compound  space group  functional  net spin moment [μB/atom]
γ1-Cr5Al8  I-43m  r2SCAN  0.00